Q: What does GGA-PBEsol give for monoclinic Ti2GeO6 (space group C2) (remark: doubtful)?
A: The ρ_calc is 2.853 g cm⁻³, the cell parameter a is 9.249 Å, the cell parameter along the c axis is 5.950 Å and the lattice angle β of the conventional cell is 92.39 °.

Q: What does GGA-PBE give for trigonal AlGa2N2P (space group P3m1)?
A: The ΔHf is -0.5 eV per atom.

Q: What does GGA-PBE give for CoAg2Cu5 (space group P3m1) (-2.25% uniaxial strain along [1-100], other dimensions held)?
A: The density of electronic states g(E) within roughly 0.2 eV on either side of the Fermi level is 0.483 states/eV per atom, the DOS spin polarization near EF is -35.48 %, the largest on-site spin moment is 1.701 Bohr magnetons, the total energy per atom referenced to zero strain is 4.796 meV/atom and the uniaxial normal stress (compression negative) is -4.987 GPa.

Q: What does DFT-LDA give for hexagonal TiSeTe (space group P63mc) (remark: doubtful)?
A: The density of electronic states g(E) within roughly 0.2 eV on either side of the Fermi level is 0.521 states/eV per atom.

Q: What does GGA-PBEsol give for trigonal Hg2STe (space group P3m1) (remark: doubtful)?
A: The cell volume per atom is 30 Å³ per atom.

Task: estimate the GGA-PBEsol result for orthorhombic HfGeSi (space group Fdd2).
Answer: ΔHf -0.6 eV per atom

Task: estimate the r²SCAN result for monoclinic Mg3Al3InSc2O12 (space group Cm) ((001) plane strained biaxially by +1%).
Answer: longest O bond length in the first coordination shell 2.194 Å and strain perpendicular to the (001) plane -0.864 %

Q: What does DFT-LDA give for trigonal Al3Ga3As5Sb (space group P3m1)?
A: The ΔHf is -0.4 eV per atom.